Simulation summary

## HgAs (space group R$\bar{3}$m, rhombohedral)
HSE06 results
computed least direct gap: 0.91 eV
computed band gap with spin-orbit coupling: 0.16 eV
computed least direct gap with spin-orbit coupling: 0.85 eV

## HfTiZn (space group P4/mmm, tetragonal)
r²SCAN results
interband ε2 (3 eV): 13
interband ε2 (5 eV): 7.7